Simulation summary

AM05 gives SrMgPd2Zn in I-4m2 a density of states within about 0.2 eV of the Fermi level of 0.355 states/eV per atom.